Computed values

tetragonal WMoO<sub>6</sub> (tungsten molybdenum oxide) (space group P4cc), phosphorus-for-oxygen substitution (next to 1 W), substituted fraction x = 1/24
functional: B3LYP
remark: doubtful: the moment doesn't fit the electron count, so bands are partly filled on this k-mesh
calculated largest gap near E<sub>F</sub>: 0.664 eV
calculated energy gap between occupied and unoccupied states: 0.000 eV
total spin moment m<sub>s</sub> of the cell: 2 μB
maximum spin magnetic moment on a single atom: 0.704 μB

monoclinic GaAlSb<sub>2</sub> (gallium aluminum antimonide) (space group Pm), neutral vacancy on the gallium sublattice (site 2 of 3), 24-site supercell
functional: DFT (PBEsol)
calculated largest gap near E<sub>F</sub>: 0.369 eV
calculated energy gap between occupied and unoccupied states: 0.000 eV